Calculated properties

compound	space group	method	result
Ir2RhPt12	I4/m, No. 87	DFT-r2SCAN	ρ 20.76 g/cm³; average nearest-neighbor distance 2.756 Å; unit-cell parameter a 6.207 Å; c-axis lattice parameter 11.74 Å; mean interatomic distance between rhodium and its 12 nearest neighbouring atoms 2.772 Å; mean interatomic distance between iridium and its 12 nearest neighbouring atoms 2.767 Å
BaSr2V2O8	R3m, No. 160	DFT-HSE06	ρ 4.662 g/cm³; average nearest-neighbor distance 1.887 Å; unit-cell parameter a 5.711 Å; c-axis lattice parameter 20.52 Å; mean interatomic distance between barium and its 6 nearest neighbouring atoms 2.748 Å; mean interatomic distance between strontium and its 6 nearest neighbouring atoms 2.691 Å
Ti2TaAlIr4Co8	Fmm2, No. 42	DFT-PBEsol	ρ 13.16 g/cm³; average nearest-neighbor distance 2.518 Å; unit-cell parameter a 7.290 Å; lattice parameter b 7.368 Å; c-axis lattice parameter 14.51 Å; mean interatomic distance between tantalum and its 12 nearest neighbouring atoms 2.571 Å
Mg2Pd10AlGa3	Amm2, No. 38	DFT-r2SCAN	ρ 9.439 g/cm³; average nearest-neighbor distance 2.631 Å; unit-cell parameter a 5.801 Å; lattice parameter b 5.804 Å; c-axis lattice parameter 14.10 Å; mean interatomic distance between aluminum and its 12 nearest neighbouring atoms 2.688 Å
Sr2PtCd3Ga4	P-4m2, No. 115	DFT-r2SCAN	ρ 7.191 g/cm³; average nearest-neighbor distance 2.824 Å; mean interatomic distance between gallium and its 4 nearest neighbouring atoms 2.674 Å
Sr5NbV3O15	P3m1, No. 156	DFT-HSE06	ρ 5.245 g/cm³; average nearest-neighbor distance 1.985 Å; unit-cell parameter a 5.485 Å; c-axis lattice parameter 11.22 Å; mean interatomic distance between niobium and its 3 nearest neighbouring atoms 1.925 Å; mean interatomic distance between vanadium and its 3 nearest neighbouring atoms 1.718 Å
LuLi5	C2/m, No. 12	DFT-r2SCAN	ρ 2.639 g/cm³; average nearest-neighbor distance 2.973 Å; unit-cell parameter a 11.48 Å; lattice parameter b 3.287 Å; c-axis lattice parameter 7.366 Å; cell angle beta (conventional cell) 108.3 degrees
ZrMnZn3Cu	R3m	DFT-PBEsol	ρ 7.941 g/cm³; average nearest-neighbor distance 2.592 Å; unit-cell parameter a 4.957 Å; c-axis lattice parameter 11.96 Å; mean interatomic distance between zinc and its 6 nearest neighbouring atoms 2.471 Å; mean interatomic distance between copper and its 6 nearest neighbouring atoms 2.454 Å
Pt5Se3S	P1	DFT-r2SCAN	ρ 12.55 g/cm³; average nearest-neighbor distance 2.407 Å; unit-cell parameter a 4.611 Å; lattice parameter b 6.566 Å; c-axis lattice parameter 11.11 Å; mean interatomic distance between selenium and its 4 nearest neighbouring atoms 2.496 Å
Ga2ScAl3N4P2	Cm, No. 8	DFT-r2SCAN	ρ 3.690 g/cm³; average nearest-neighbor distance 2.003 Å; unit-cell parameter a 17.69 Å; lattice parameter b 3.465 Å; c-axis lattice parameter 5.628 Å; cell angle beta (conventional cell) 91.09 degrees
Hf6Rh8NiPt	I4/mmm	DFT-r2SCAN	ρ 13.88 g/cm³; average nearest-neighbor distance 2.693 Å; unit-cell parameter a 6.247 Å; c-axis lattice parameter 13.17 Å; mean interatomic distance between nickel and its 14 nearest neighbouring atoms 2.945 Å; mean interatomic distance between platinum and its 14 nearest neighbouring atoms 2.978 Å
Ca3Sn2PbHg3O6Cl6	Cm, No. 8	DFT-HSE06	ρ 5.619 g/cm³; average nearest-neighbor distance 2.350 Å; unit-cell parameter a 12.02 Å; lattice parameter b 11.10 Å; c-axis lattice parameter 7.703 Å; cell angle beta (conventional cell) 122.0 degrees
Pt12Si3Ge	P-42m, No. 111	DFT-r2SCAN	ρ 17.43 g/cm³; average nearest-neighbor distance 2.498 Å; unit-cell parameter a 5.498 Å; c-axis lattice parameter 7.873 Å; mean interatomic distance between germanium and its 12 nearest neighbouring atoms 2.796 Å; mean interatomic distance between silicon and its 12 nearest neighbouring atoms 2.771 Å
SrMg5Se2S4	C2, No. 5	DFT-HSE06	ρ 3.415 g/cm³; average nearest-neighbor distance 2.613 Å; unit-cell parameter a 6.651 Å; lattice parameter b 11.56 Å; c-axis lattice parameter 6.639 Å; cell angle beta (conventional cell) 109.3 degrees
Nb4Ru4C3N	I4mm, No. 107	DFT-r2SCAN	ρ 9.380 g/cm³; average nearest-neighbor distance 2.076 Å; unit-cell parameter a 4.348 Å; c-axis lattice parameter 15.47 Å; mean interatomic distance between nitrogen and its 6 nearest neighbouring atoms 2.171 Å; mean interatomic distance between carbon and its 6 nearest neighbouring atoms 2.159 Å
Lu12AsPS8	Amm2, No. 38	DFT-r2SCAN	ρ 9.123 g/cm³; average nearest-neighbor distance 2.655 Å; unit-cell parameter a 19.29 Å; lattice parameter b 3.755 Å; c-axis lattice parameter 12.37 Å; mean interatomic distance between arsenic and its 8 nearest neighbouring atoms 2.957 Å
Sc3RuGa2Zn3	P-62m, No. 189	DFT-r2SCAN	ρ 6.102 g/cm³; average nearest-neighbor distance 2.586 Å; unit-cell parameter a 6.495 Å; c-axis lattice parameter 4.256 Å; mean interatomic distance between zinc and its 6 nearest neighbouring atoms 2.603 Å
TaNb7N12	Pm, No. 6	DFT-r2SCAN	ρ 8.302 g/cm³; average nearest-neighbor distance 2.119 Å; unit-cell parameter a 8.132 Å; lattice parameter b 2.991 Å; c-axis lattice parameter 8.219 Å; cell angle beta (conventional cell) 90.55 degrees
CuGaSeTe	I212121	DFT-HSE06	ρ 5.678 g/cm³; average nearest-neighbor distance 2.493 Å; unit-cell parameter a 5.843 Å; lattice parameter b 5.890 Å; c-axis lattice parameter 11.55 Å; mean interatomic distance between gallium and its 4 nearest neighbouring atoms 2.535 Å
Y4AsP2Sb	Cmmm, No. 65	DFT-r2SCAN	ρ 5.078 g/cm³; average nearest-neighbor distance 2.897 Å; unit-cell parameter a 8.295 Å; lattice parameter b 11.72 Å; c-axis lattice parameter 4.133 Å; mean interatomic distance between arsenic and its 6 nearest neighbouring atoms 2.866 Å
Mg3CdHg4Se8	C2	DFT-PBEsol	ρ 6.768 g/cm³; average nearest-neighbor distance 2.531 Å; unit-cell parameter a 26.38 Å; lattice parameter b 4.334 Å; c-axis lattice parameter 7.009 Å; cell angle beta (conventional cell) 97.26 degrees
Sc2CrC2	C2/m, No. 12	DFT-r2SCAN	ρ 4.098 g/cm³; average nearest-neighbor distance 2.017 Å; unit-cell parameter a 10.26 Å; lattice parameter b 4.703 Å; c-axis lattice parameter 6.243 Å; cell angle beta (conventional cell) 116.8 degrees
Cu4MnHgGe2Te8	Amm2, No. 38	DFT-r2SCAN	ρ 6.149 g/cm³; average nearest-neighbor distance 2.603 Å; unit-cell parameter a 8.698 Å; lattice parameter b 8.692 Å; c-axis lattice parameter 11.97 Å; mean interatomic distance between mercury and its 4 nearest neighbouring atoms 2.835 Å
La4PdRh3	Cm, No. 8	DFT-r2SCAN	ρ 8.373 g/cm³; average nearest-neighbor distance 2.929 Å; unit-cell parameter a 7.995 Å; lattice parameter b 8.508 Å; c-axis lattice parameter 6.026 Å; cell angle beta (conventional cell) 110.0 degrees
Sn3GeTe4	Amm2, No. 38	r2SCAN+rVV10	ρ 6.249 g/cm³; average nearest-neighbor distance 2.903 Å; unit-cell parameter a 6.230 Å; lattice parameter b 6.241 Å; c-axis lattice parameter 12.84 Å; mean interatomic distance between germanium and its 6 nearest neighbouring atoms 3.100 Å
Sn4Se3SC4N4F4	Pm, No. 6	r2SCAN+rVV10	ρ 3.810 g/cm³; average nearest-neighbor distance 1.708 Å; unit-cell parameter a 7.682 Å; lattice parameter b 4.302 Å; c-axis lattice parameter 12.18 Å; cell angle beta (conventional cell) 90.22 degrees
NaAgAl2Se4	I-4, No. 82	DFT-PBEsol	ρ 4.138 g/cm³; average nearest-neighbor distance 2.475 Å; unit-cell parameter a 6.183 Å; c-axis lattice parameter 10.51 Å; mean interatomic distance between silver and its 4 nearest neighbouring atoms 2.662 Å; mean interatomic distance between sodium and its 4 nearest neighbouring atoms 2.785 Å
ZnCdAs2O7	P1, No. 1	DFT-r2SCAN	ρ 5.215 g/cm³; average nearest-neighbor distance 1.773 Å; unit-cell parameter a 4.796 Å; lattice parameter b 5.544 Å; c-axis lattice parameter 5.545 Å; mean interatomic distance between zinc and its 5 nearest neighbouring atoms 2.094 Å
Bi3Sb5O14	P1, No. 1	DFT-r2SCAN	ρ 7.171 g/cm³; average nearest-neighbor distance 2.017 Å; unit-cell parameter a 6.587 Å; lattice parameter b 7.439 Å; c-axis lattice parameter 7.576 Å; mean interatomic distance between bismuth and its 3 nearest neighbouring atoms 2.182 Å
CsAgRuBr3Cl3	P1, No. 1	DFT-PBEsol	ρ 3.820 g/cm³; average nearest-neighbor distance 2.519 Å; unit-cell parameter a 6.657 Å; lattice parameter b 6.694 Å; c-axis lattice parameter 7.701 Å; average Cl nearest-neighbor distance 2.319 Å
Mg6ZnHgSe6Te2	Cm, No. 8	DFT-HSE06	ρ 4.242 g/cm³; average nearest-neighbor distance 2.573 Å; unit-cell parameter a 13.94 Å; lattice parameter b 8.630 Å; c-axis lattice parameter 10.18 Å; cell angle beta (conventional cell) 133.1 degrees
Mn2Fe4MgZnN2	I4/mmm, No. 139	DFT-r2SCAN	ρ 6.384 g/cm³; average nearest-neighbor distance 2.083 Å; unit-cell parameter a 5.372 Å; c-axis lattice parameter 8.129 Å; mean interatomic distance between zinc and its 12 nearest neighbouring atoms 2.750 Å; mean interatomic distance between magnesium and its 12 nearest neighbouring atoms 2.750 Å